Crystal & Space group & Case & Functional & Remark & E$_{f}$ [eV] \\
\hline
Pd$_{6}$WMg & P4/mmm, No. 123 & neutral Mg$_{\mathrm{Pd}}$ defect (next to 2 Mg, 8 Pd and 2 W), pure-element reservoirs, 32-atom supercell & AM05 & doubtful: it includes the strain energy of another functional's geometry & 0.4 \\
MoHf$_{2}$SnS$_{8}$ & C2/m, No. 12 & neutral v$_{\mathrm{S}}$ defect (next to 2 Hf and 1 Mo), pure-element reservoirs, 24-atom supercell & r2SCAN & - & 1.9 \\
In6GaAlN8 & Pm & neutral In vacancy (site 4 of 6), 32-atom cell, from the pure elements & PET-OMat-S (machine-learned potential) & - & 5.8 \\
NiRu$_{2}$Mo$_{3}$ & P$\bar{6}$m2, No. 187 & neutral v$_{\mathrm{Ni}}$ defect, pure-element reservoirs, 54-atom supercell & SevenNet-0 (machine-learned potential) & - & 2.1 \\
ordered Hg$_{0.25}$Zn$_{0.75}$S$_{0.25}$Te$_{0.75}$ & Amm2, No. 38 & neutral v$_{\mathrm{Te}}$ defect (next to 4 Zn), pure-element reservoirs, 32-atom supercell & PET-MAD-S 1.6+D3(BJ) (machine-learned potential) & - & 3.6 \\
NiAl12 & Im-3 & neutral Al-on-Ni antisite, 52-atom cell, Ni-rich & rev-vdW-DF2 & doubtful: it includes the strain energy of another functional's geometry & 1.7 \\
YScN2 & R3m & neutral N interstitial, 48-atom cell, from the pure elements & PBEsol & doubtful: it relaxed to a cell whose proportions differ from the given one's by over 8% & 2.4 \\
SnTl$_{2}$SrCl$_{6}$ & R3, No. 146 & neutral Sr$_{\mathrm{Tl}}$ defect (site 2 of 2), pure-element reservoirs, 30-atom supercell & PBEsol & - & -2.5 \\
NiCo$_{5}$ & P$\bar{6}$2m, No. 189 & neutral v$_{\mathrm{Ni}}$ defect, 36-atom cell, Ni-rich growth conditions & r2SCAN & doubtful: it includes the strain energy of another functional's geometry & 1.7 \\
ZnCoRhTa & I$\bar{4}$m2, No. 119 & neutral v$_{\mathrm{Ta}}$ defect, pure-element reservoirs, 32-atom supercell & r2SCAN+rVV10 & - & 3.6 \\
In$_{6}$TeS$_{2}$Se$_{3}$ & Cm, No. 8 & neutral v$_{\mathrm{S}}$ defect (site 2 of 2), pure-element reservoirs, 36-atom supercell & r2SCAN+D3(BJ) & - & 2.9 \\
CoRu$_{4}$Ta$_{2}$Ti$_{3}$ & P4mm, No. 99 & neutral Ti$_{\mathrm{Ta}}$ defect (site 1 of 2), pure-element reservoirs, 40-atom supercell & OFR2 & doubtful: it includes the strain energy of another functional's geometry & -1.0 \\
Ca2Pt3Sb & R-3m & neutral Sb-on-Pt antisite, 24-atom cell, from the pure elements & PBEsol & doubtful & 1.2 \\
Hf$_{3}$Ge & P1, No. 1 & neutral v$_{\mathrm{Hf}}$ defect (next to 4 Ge), 32-atom cell, Hf-rich growth conditions & HSE06 & doubtful: it includes the strain energy of another functional's geometry & 3.3 \\
Nb$_{2}$Ta$_{3}$TiC$_{3}$ & P3m1, No. 156 & neutral v$_{\mathrm{Ta}}$ defect (site 1 of 3), pure-element reservoirs, 36-atom supercell & HSE06 & doubtful: it includes the strain energy of another functional's geometry & 6.6 \\
Sn$_{4}$Si$_{3}$Ge$_{5}$ & P3m1, No. 156 & neutral Sn$_{\mathrm{Si}}$ defect (site 1 of 3), pure-element reservoirs, 36-atom supercell & r2SCAN & - & 0.2 \\